Calculated properties

formula & case & theory & remark & result \\
\hline
MoOCl3 on B/Mo(110) at an B precoverage of 23.2 atoms/nm² & simulation cell of 1.12 nm² in the surface plane & RPBE//rev-vdW-DF2 & the same calculation in rev-vdW-DF2 missed its lab check on clean surfaces & Ead (negative = bound) -1.59 eV \\
SiH3 adsorbed on bare CoSi2(111), ending in a Si-Co-Si trilayer & coverage 0.91 per nm², intact & RPBE & not checked against measurements & energy of adsorption, negative when adsorption is favorable -2.05 eV \\
H2O2 on clean Cu(111) & molecular adsorbate, areal density 1.14 nm⁻² & rev-vdW-DF2 & the same calculation in r2SCAN+rVV10 missed its lab check; at best metastable, as a reacted form is lower in r2SCAN+rVV10 & energy of adsorption, negative when adsorption is favorable -0.38 eV \\
benzene adsorbed on Si(100)-(2×1), with one OH and one H on each dimer, and every OH on the same side of the row & coverage 0.85 per nm², intact & ωB97M-V//r2SCAN+rVV10 & not checked against measurements & energy of adsorption, negative when adsorption is favorable -0.44 eV \\
H2O adsorbed on TiN(111), with a full layer of O in the places of the next N, and H on one O in three & coverage 1.08 per nm², intact & r2SCAN+rVV10 & not checked against measurements; an idealized termination & energy of adsorption, negative when adsorption is favorable -0.66 eV \\
atomic O adsorbed on a-Al2O3 with 7.2 OH nm⁻² & surface coverage 0.90 /nm² & r2SCAN+rVV10 & not checked against measurements; one small patch, and a learned potential made the glass; the surface is metastable, as it has a lower form; at best metastable, as a reacted form is lower in r2SCAN+rVV10; a bond of the surface opens & energy of adsorption, negative when adsorption is favorable -1.85 eV; E_ads (vs. ½ O2) 0.98 eV \\
cyclic CH2CH2CH2CH2CHCH adsorbed on the Si-terminated (10-11) surface of hexagonal MoSi2 & - & r2SCAN+rVV10//rev-vdW-DF2 & the same calculation in rev-vdW-DF2 missed its lab check & Ead (negative = bound) -1.63 eV; formation energy relative to CH4(g) and H2(g) 4.29 eV \\
Rh(Me-amd)(CO)2 adsorbed on Rh(111) precovered with 23.5 B per nm² & 1.57 nm² cell, Me-amd: N,N'-dimethylacetamidinate & rev-vdW-DF2 & this method missed its lab check on clean surfaces; the surface itself rearranges; an adsorbed state may be short-lived; the layer has a lower arrangement that the search missed; the search may have missed a lower arrangement of the layer & Ead (negative = bound) -2.83 eV \\
HCOOH adsorbed on Ru(0001) precovered with 9.8 CO per nm² & 1.02 nm² cell & optB88-vdW//rev-vdW-DF2 & the same calculation in rev-vdW-DF2 missed its lab check on clean surfaces & Ead (negative = bound) -1.27 eV; ΔΔE_ads vs. clean surface (positive = weaker binding) -0.41 eV \\
SiMe3(NHSiMe3) adsorbed on β-Si3N4(0001) with 6.0 F and 6.0 NH per nm² & molecular adsorbate, areal density 0.67 nm⁻² & r2SCAN+rVV10 & not checked against measurements & energy of adsorption, negative when adsorption is favorable -0.58 eV \\
HCl on Al/Ni-terminated NiAl(110) in the presence of preadsorbed chlorine (8.5 × 10¹⁴ atoms/cm²) & simulation cell of 0.94 nm² in the surface plane & RPBE//rev-vdW-DF2 & the same calculation in rev-vdW-DF2 missed its lab check on clean surfaces & Ead (negative = bound) 0.04 eV; ΔΔE_ads vs. clean surface (positive = weaker binding) 0.04 eV \\
SiMe4 adsorbed on bare rutile TiO2(110) & molecular adsorbate, areal density 0.87 nm⁻² & rev-vdW-DF2//r2SCAN+rVV10 & not checked against measurements; depends on the slab's thickness & energy of adsorption, negative when adsorption is favorable -0.65 eV \\
HF on Si-H-terminated α-cristobalite SiO2(101) (4.9 Si-H per nm²) & molecular adsorbate, areal density 0.61 nm⁻² & HSE06-D3//r2SCAN+rVV10 & not checked against measurements & energy of adsorption, negative when adsorption is favorable -0.28 eV \\
SiCl2(CH3)2 adsorbed on Ni(111) & - & rev-vdW-DF2 & this method missed its lab check & Ead (negative = bound) -0.54 eV; ΔE_form (ref. CH4(g), SiH4(g), HCl(g), H2(g)) -1.97 eV \\
Si(OEt)4 adsorbed on a free monolayer of h-BN & molecular adsorbate, areal density 0.74 nm⁻² & HSE06-D3//r2SCAN+rVV10 & not checked against measurements & energy of adsorption, negative when adsorption is favorable -0.74 eV \\
O3 on the bare p(2×2)-reconstructed Ge(100) surface with buckled dimers & molecular adsorbate, areal density 0.78 nm⁻² & RPBE-D3//r2SCAN+rVV10 & the same calculation in r2SCAN+rVV10 missed its lab check; at best metastable, as a reacted form is lower in r2SCAN+rVV10 & energy of adsorption, negative when adsorption is favorable -2.87 eV \\
SF6 adsorbed on bare Co(0001) & coverage 1.19 per nm², intact & rev-vdW-DF2 & the same calculation in r2SCAN+rVV10 missed its lab check; at best metastable, as a reacted form is lower in r2SCAN+rVV10 & energy of adsorption, negative when adsorption is favorable -0.19 eV \\
N2 adsorbed on Si0.5Ge0.5(100)-(2×1), with one Cl on each dimer atom & coverage 0.82 per nm², intact & r2SCAN+rVV10 & not checked against measurements; one random arrangement of the alloy & energy of adsorption, negative when adsorption is favorable -0.09 eV \\
single I atom bound to the Co/Si-terminated CoSi(100) slab already bearing 7.7 O adatoms per nm² & simulation cell of 1.17 nm² in the surface plane & optB88-vdW//rev-vdW-DF2 & the same calculation in rev-vdW-DF2 missed its lab check on clean surfaces; the surface itself rearranges; the layer rearranges into a lower form than its reference; the layer has a lower arrangement that the search missed & Ead (negative = bound) -2.56 eV; ΔΔE_ads vs. clean surface (positive = weaker binding) 0.12 eV \\
hexafluoroacetylacetone (enol) adsorbed on bare RuO2(110) & molecular adsorbate, areal density 0.85 nm⁻² & r2SCAN+rVV10 & this method missed its lab check; the slab's magnetism is unchecked; the slab's magnetism is probably much exaggerated; at best metastable, as a reacted form is lower in r2SCAN+rVV10 & energy of adsorption, negative when adsorption is favorable -2.46 eV \\
Zn(C2H5)2 on Zn/Ir(111) at an Zn precoverage of 15.5 atoms/nm² & simulation cell of 1.03 nm² in the surface plane & RPBE//rev-vdW-DF2 & the same calculation in rev-vdW-DF2 missed its lab check on clean surfaces & Ead (negative = bound) 0.49 eV \\
NbI5 adsorbed on the (10-12) facet of NbSi2 with Si as the terminating layer & - & r2SCAN+rVV10//rev-vdW-DF2 & the same calculation in rev-vdW-DF2 missed its lab check; some starts fell apart, so it may be short-lived & Ead (negative = bound) -3.62 eV; energy of formation from Nb(s), HI(g) and H2(g) -7.14 eV \\
SiH2(NEt2)2 adsorbed on fluorinated monoclinic ZrO2(-111), with 18.0 F per nm² & coverage 0.75 per nm², intact & ωB97M-V//r2SCAN+rVV10 & not checked against measurements; the surface is metastable, as it has a lower form; a bond of the surface opens & energy of adsorption, negative when adsorption is favorable -1.12 eV \\
HCOOH adsorbed on bare θ-TaN(0001), ending in Ta & coverage 1.12 per nm², intact & r2SCAN+rVV10 & this method missed its lab check; the surface is metastable, as it has a lower form; at best metastable, as a reacted form is lower in r2SCAN+rVV10 & energy of adsorption, negative when adsorption is favorable -2.77 eV \\
SiH3(NiPr2) adsorbed at the bare (010) face of β-Ga2O3 & molecular adsorbate, areal density 0.73 nm⁻² & r2SCAN+rVV10 & not checked against measurements; partly dissociated, with a bond stretched by over 18%; the surface is metastable, as it has a lower form; at best metastable, as a reacted form is lower in r2SCAN+rVV10 & energy of adsorption, negative when adsorption is favorable -1.91 eV \\
TiCl4 adsorbed on zinc-blende ZnS(110), with one H2S for each top Zn, a third of them split into SH and H & molecular adsorbate, areal density 0.82 nm⁻² & rev-vdW-DF2//r2SCAN+rVV10 & not checked against measurements & energy of adsorption, negative when adsorption is favorable -0.54 eV \\
atomic O adsorbed on hydroxylated bixbyite Y2O3(111), with 3.1 bridging OH per nm² & surface coverage 0.52 /nm² & ωB97M-V//r2SCAN+rVV10 & not checked against measurements; a bond of the surface opens & energy of adsorption, negative when adsorption is favorable -2.89 eV; E_ads (vs. ½ O2) -0.22 eV \\
O2/Pt(111) & - & r2SCAN+rVV10//rev-vdW-DF2 & the same calculation in rev-vdW-DF2 missed its lab check & Ead (negative = bound) -0.94 eV; formation energy relative to H2O(g) and H2(g) 4.03 eV \\
atomic H adsorbed on bare monoclinic HfO2(-111) & coverage 0.76 per nm² & rev-vdW-DF2//r2SCAN+rVV10 & not checked against measurements & energy of adsorption, negative when adsorption is favorable -1.32 eV; E_ads (vs. ½ H2) 1.11 eV \\
O2 on fluorinated r-SnO2(110) with terminal and bridging F densities of 4.7 and 4.7 nm⁻² & molecular adsorbate, areal density 0.78 nm⁻² & RPBE-D3//r2SCAN+rVV10 & not checked against measurements; the gap nearly closes, so it's sensitive to the cell and method; depends on the slab's thickness & energy of adsorption, negative when adsorption is favorable -0.12 eV \\
AlCl3 at the H-terminated 4H-SiC(000-1) surface, one H atom per topmost C & molecular adsorbate, areal density 1.02 nm⁻² & RPA@PBEsol//r2SCAN+rVV10 & not checked against measurements; counts from the monomer, though the vapour can be largely dimers & energy of adsorption, negative when adsorption is favorable -0.30 eV \\
adsorption structure of CF3COOH on bare, non-hydroxylated m-WO3(001) & molecular adsorbate, areal density 0.92 nm⁻² & RPBE-D3//r2SCAN+rVV10 & not checked against measurements & energy of adsorption, negative when adsorption is favorable -0.67 eV \\